Calculated properties

Task: estimate the DD-r²SCAN result for cadmium substituting for silicon (Cd_Si) in 4H-silicon carbide (hexagonal Si site, spin moment 3 μB in charge state +1 and 2 μB in charge state 0).
Answer: mass-weighted displacement ΔQ between the charge states (+1/0) 0.80 amu^½ Å and largest displacement of an atom between the charge states (+1/0) 0.05 Å

Q: What does r2SCAN meta-GGA give for a Zn atom (bonded to 4 O at 1.93 to 2.07 Å) in amorphous In-Zn oxide (In:Zn = 1:1) (defect-free, quenched sample 1) (remark: such values missed their lab check; a learned potential made the glass)?
A: The quadrupole coupling C_Q of ⁶⁷Zn is 38.3 MHz and the field-gradient asymmetry η is 0.23.

Task: estimate the r²SCAN+rVV10 result for the removal of one surface atom as H2O(g) on initially pristine wurtzite ZnO(10-10) with HBr adsorbed at 6.0 nm⁻² (1.34 nm^2 surface supercell) (remark: not checked against measurements; a rebuilt layer, which a real surface needn't reach; an upper bound).
Answer: removal energy (at the easiest site found, with any ligands taken from the surface) 1.28 eV

Task: estimate the r²SCAN ΔSCF result for the metal atom (of those within 4 Å) whose 1s level changes most at interstitial H (charge +1) in non-crystalline In–Ga–Zn oxide with [In]:[Ga]:[Zn] = 1:1:4 (remark: not checked against measurements; a learned potential made the glass; most sites include a lasting rearrangement of the glass).
Answer: scatter (1σ) of the core-level In 3d binding-energy shift (over 4 sites where that is In) 0.32 eV

Q: What does LDA on r²SCAN+rVV10 geometries give for a shorted capacitor of wurtzite Al0.67Sc0.33N (0001) between Nb-ended NbN(111) electrodes (8 cation planes thick, ordered alloy with zigzag chains of the rarer cation, rock-salt NbN strained to fit the film, abrupt single-domain model) (remark: the same calculation in HSE06 missed its lab check; the electrode is strained by up to 5.0%; a band edge may be pinned at the Fermi level)?
A: The electron barrier (interface that the polarization points away from) is 0.74 eV, the electron barrier (interface that the polarization points toward) is 0.16 eV, the hole barrier (interface that the polarization points away from) is 1.84 eV and the hole barrier (interface that the polarization points toward) is 2.42 eV.

Q: What does r2SCAN meta-GGA give for Rh Σ5 (001) twist GB (fcc) with F (most compressed Rh substitutional site, solute coverage 1/0.72 nm⁻²) (remark: this method missed its lab check)?
A: The segregation energy from a substitutional site in bulk Rh (negative if bound) is -0.36 eV.

Task: estimate the ωB97M-V//PBE0-D3(BJ) result for gaseous Ta(NMe2)2.
Answer: energy of the quartet relative to the doublet 39.0 kJ/mol

Task: estimate the HSE06 on r²SCAN geometries result for a Zn atom (bonded to 4 O; 3.04 Å from the defect) at interstitial H (charge -1; as H on metal; nearest metals Ga at 1.6 Å, In at 2.2 Å, Ga at 3.0 Å, Zn at 3.0 Å and Ga at 3.3 Å) in non-crystalline In–Ga–Zn oxide with [In]:[Ga]:[Zn] = 2:3:1 (remark: such values missed their lab check; a learned potential made the glass; usually not the lowest form at this charge; includes a lasting rearrangement of the glass).
Answer: quadrupole coupling C_Q of ⁶⁷Zn 23.1 MHz